We ran r2SCAN on a neutral S monovacancy (V(S)) in α-sodium antimony disulfide (S-rich) and found that its formation energy is 1.74 eV.
We ran r2SCAN on a neutral N monovacancy (V(N)) in Zr4N3 (space group C2/m, #12) (N-rich) and found that its formation energy is 3.97 eV.
We ran r2SCAN on a neutral S monovacancy (V(S)) in CuPtSbS2 (space group Cmc21, #36) (S-rich) and found that its formation energy is 1.75 eV.
When a neutral Cu vacancy in CuInSiS4 (space group I-4) (Cu-rich) is calculated with r2SCAN, the formation energy is 1.24 eV.
When a neutral Zr monovacancy (V(Zr)) in Ga2ZrCl6 (space group P21/c, #14) (Zr-rich) is calculated with r2SCAN+rVV10, the formation energy is 3.85 eV.
We ran r2SCAN on a neutral Ga vacancy in spinel MgGa2O4 (space group Fd-3m) (Ga-rich) and found that its formation energy is 10.15 eV.
We ran r2SCAN on a neutral N vacancy in ScHf3N4 (space group C2/m) (N-rich) and found that its formation energy is 3.81 eV.
When a neutral N monovacancy (V(N)) in ScWN3 (space group R3c, #161) (N-rich) is calculated with r2SCAN, the formation energy is 2.53 eV.
We ran HSE06 on a neutral S monovacancy (V(S)) in Na2CdGeS4 (space group Pmn21, #31) (S-rich) and found that its formation energy is 1.97 eV.
When a neutral Ag monovacancy (V(Ag)) in Ag2HgGeTe2S2 (space group C2, #5) (Ag-rich) is calculated with r2SCAN+rVV10, the formation energy is 0.41 eV.
We ran r2SCAN+rVV10 on a neutral O monovacancy (V(O)) in Pb3GeO5 (space group P21, #4) (O-rich) and found that its formation energy is 3.42 eV.
We ran r2SCAN on a neutral O monovacancy (V(O)) in rhombohedral cadmium titanate (O-rich) and found that its formation energy is 4.51 eV.
We ran r2SCAN on a neutral N monovacancy (V(N)) in Hf2ZrN (space group P63/mmc, #194) (N-rich) and found that its formation energy is 3.60 eV.
When a neutral Cd vacancy in MgCdTe2 (space group P-4m2) (Cd-rich) is calculated with r2SCAN+rVV10, the formation energy is 3.29 eV.
We ran r2SCAN on a neutral O vacancy in Sr2La2O5 (space group Cmcm) (O-rich) and found that its formation energy is 6.80 eV.
When a neutral Se monovacancy (v(Se)) in CrVSe3 (space group P21/m, #11) (Se-rich) is calculated with r2SCAN+rVV10, the formation energy is 2.94 eV.
When a neutral Zn monovacancy (V(Zn)) in Zn7Mo6O24 (space group P-1, #2) (Zn-rich) is calculated with r2SCAN+U, the formation energy is 0.11 eV.
When a neutral Tl vacancy in Ho5Tl2Ga (space group I4/mcm) (Tl-rich) is calculated with r2SCAN, the formation energy is 2.51 eV.
When a neutral Ga vacancy in Ti3TaGa2N2 (space group P3m1) (Ga-rich) is calculated with r2SCAN, the formation energy is 2.34 eV.
When a neutral Zr vacancy in ZrCoGa (space group P-62m) (Zr-rich) is calculated with r2SCAN, the formation energy is 3.98 eV.
We ran r2SCAN on a neutral O monovacancy (V(O)) in InRuO4 (space group P2/c, #13) (O-rich) and found that its formation energy is 3.44 eV.
When a neutral Cu monovacancy (V(Cu)) in chalcopyrite copper indium telluride (Cu-rich) is calculated with r2SCAN+rVV10, the formation energy is 0.14 eV.
We ran r2SCAN on a neutral N monovacancy (V(N)) in ordered Hf0.5Ti0.5N (space group P4/mmm, #123) (N-rich) and found that its formation energy is 3.10 eV.
When a neutral O monovacancy (v(O)) in Magnéli phase V5O9 (O-rich) is calculated with r2SCAN, the formation energy is 4.17 eV.